Calculated properties

With r2SCAN meta-GGA, we obtain for Nb2CuSn (P4/mmm) a N_4d(E_F) of Nb in states/(eV·Nb atom) of 0.60, a N_3d(E_F) of Cu in states/(eV·Cu atom) of 0.13, a N_5s(E_F) of Sn in states/(eV·Sn atom) of 0.038 and a N_5p(E_F) of Sn in states/(eV·Sn atom) of 0.16.